{"formula": "ScZnIn2", "sg": "P4/mmm", "xc": "DFT-HSE06", "remark": "doubtful: it includes the strain energy of another functional's geometry", "formation energy [eV/atom]": -0.38}